Nb₅VMo₂ (C2) / r²SCAN / volume 16.8 Å³ per atom
CsK₄CuO₂S (P4/mmm), at the lattice parameters of RbK₄CuO₂S / r²SCAN (remark: without LO-TO splitting) / highest zone-center phonon frequency 676 cm⁻¹
Rb₂CdF₂Cl₂ (I4/mmm), under an applied pressure of 3 GPa / r²SCAN / change in volume -7.708 %
CuSn₄ (Ccce), +2% [010] uniaxial strain / r²SCAN (remark: without LO-TO splitting) / highest zone-center phonon frequency 151 cm⁻¹
CuAuSn (I4mm) / PBEsol / bulk modulus 111 GPa
BaSrZnGe (Amm2) / HSE06 / lowest optical phonon at the zone centre (negative if imaginary) 75.42 cm⁻¹
PN2Br5 (P1) / rev-vdW-DF2 / lowest optical phonon at the zone centre (negative if imaginary) 37.83 cm⁻¹
Fe₃Cu (P6₃/mmc) / HSE06 (remark: without LO-TO splitting) / highest zone-center phonon frequency 260 cm⁻¹